First-principles data

crystal & space group & method & result & expt. \\
\hline
NdSbO4 & C2/c & r2SCAN meta-GGA & density 6.82 g/cm³; energy above competing phases 39 meV/atom & - \\
BeSiP2 & No. 115 & r2SCAN meta-GGA & density 2.47 g/cm³; energy above competing phases 8 meV/atom; cohesive energy 4.25 eV/atom & - \\
GeSiSe3 & No. 14 & r2SCAN+D4 & density 4.35 g/cm³; energy above competing phases 40 meV/atom & - \\
LaEuZnTaO6 & Pc & r2SCAN meta-GGA & density 8.23 g/cm³; energy above competing phases 24 meV/atom; cohesive energy 6.33 eV/atom & - \\
scandium orthotantalate & No. 14 & r2SCAN meta-GGA & density 6.75 g/cm³; energy above competing phases 27 meV/atom; cohesive energy 7.35 eV/atom & - \\
NiBi3 & Pnma & revTPSS & density 11.14 g/cm³; states at Fermi level 0.59 per eV per atom & density = 10.9 g/cm³ (single crystal, X-ray density, X-ray diffraction) \\
CaIr2O4 & No. 227 & r2SCAN meta-GGA & density 8.97 g/cm³; energy above competing phases 196 meV/atom; cohesive energy 5.32 eV/atom & - \\
Ge3Se5F2 & No. 2 & r2SCAN+rVV10 & density 4.25 g/cm³; energy above competing phases 45 meV/atom; cohesive energy 3.57 eV/atom & - \\
ordered CoGe0.5Si1.5 & No. 166 & r2SCAN meta-GGA & density 5.85 g/cm³; energy above competing phases 76 meV/atom; cohesive energy 4.84 eV/atom; states at Fermi level 0.34 per eV per atom & - \\
Hf2ZrPbB5 & No. 65 & r2SCAN meta-GGA & density 10.12 g/cm³; energy above competing phases 50 meV/atom; cohesive energy 6.68 eV/atom; states at Fermi level 0.14 per eV per atom & - \\
K6W2O9 & Fm-3m & r2SCAN meta-GGA & density 2.89 g/cm³; energy above competing phases 126 meV/atom; cohesive energy 4.84 eV/atom & - \\
double perovskite Sr2AlTaO6 & Fm-3m & r2SCAN meta-GGA & density 6.74 g/cm³; cohesive energy 6.59 eV/atom & - \\
Ir2Cu2Zn3 & No. 72 & r2SCAN meta-GGA & density 12.51 g/cm³; energy above competing phases 187 meV/atom; cohesive energy 3.79 eV/atom; states at Fermi level 0.32 per eV per atom & - \\
CaY5Si6Te18 & P1 & r2SCAN+rVV10 & density 4.98 g/cm³; energy above competing phases 34 meV/atom; cohesive energy 4.13 eV/atom; states at Fermi level 0.38 per eV per atom & - \\
ordered HfGe0.4Si0.6O4 & No. 82 & r2SCAN meta-GGA & density 8.01 g/cm³; energy above competing phases 47 meV/atom; cohesive energy 6.83 eV/atom & - \\
Li2TiBr2Cl4 & No. 136 & r2SCAN meta-GGA & density 2.89 g/cm³; energy above competing phases 49 meV/atom; cohesive energy 3.51 eV/atom & - \\
Mg5Zn7O12 & No. 6 & r2SCAN+rVV10 & density 4.55 g/cm³; energy above competing phases 52 meV/atom; cohesive energy 4.46 eV/atom & - \\
ZnV2O6 & P-1 & r2SCAN meta-GGA & density 4.36 g/cm³; energy above competing phases 10 meV/atom; cohesive energy 5.42 eV/atom & ZnV2O6 (C2): density = 4.38 g/cm³ (single crystal, X-ray density) \\
Na4P2Se6 & No. 2 & r2SCAN+rVV10 & density 3.45 g/cm³; cohesive energy 3.16 eV/atom & - \\
HgSn3SbAs & P21/m & r2SCAN+rVV10 & density 7.90 g/cm³; energy above competing phases 69 meV/atom; cohesive energy 2.80 eV/atom; states at Fermi level 0.40 per eV per atom & - \\
DyMn4Al8 & I4/mmm & r2SCAN meta-GGA & density 4.95 g/cm³; energy above competing phases -10 meV/atom; states at Fermi level 0.30 per eV per atom & - \\
Ca2AgCd3As4 & P-6m2 & r2SCAN meta-GGA & density 5.55 g/cm³; energy above competing phases 89 meV/atom; cohesive energy 2.78 eV/atom; states at Fermi level 0.30 per eV per atom & - \\
AgSbSiO5 & No. 15 & r2SCAN meta-GGA & density 5.76 g/cm³; energy above competing phases 31 meV/atom; cohesive energy 4.86 eV/atom & - \\
Mg3BeGa5 & No. 62 & r2SCAN meta-GGA & density 4.55 g/cm³; cohesive energy 2.64 eV/atom; states at Fermi level 0.257 per eV per atom & - \\